| Compound | System | Theory | Remark | Result |
|---|---|---|---|---|
| InGaZnO₄ (amorphous, surface OH: 6.9 nm⁻²) | band of the twist of SiH2 bonded to two O (mixed with the bend of OH bonded to two Zn; one mode per cell) at the reacting site after the step O-H* + O-SiH2(NHtBu)* → (O)2SiH2* + tBuNH2 (earlier: SiH2(NHtBu)2 binds at O-H and loses NHtBu as tBuNH2), simulation cell of 1.2 nm² | r²SCAN+rVV10 | such values missed their lab check in r2SCAN+rVV10; one small patch, and a learned potential made the glass; the product may have lower forms | harmonic frequency 743 cm^-1; ν̃_harm with H replaced by ²H 547 cm^-1 |
| clean GaAs(110) | reaction Si2H6(g) → SiH3* + SiH3* (dissociative adsorption; SiH3 goes to the Ga atom and SiH3 to the As atom) at two bonded surface atoms (bare Ga and bare As), 1.35 nm² cell | r²SCAN+rVV10 | - | Bader net atomic charge on the reacting As atom, transition state -0.84 e; Bader net atomic charge on the reacting Ga atom, transition state 0.80 e |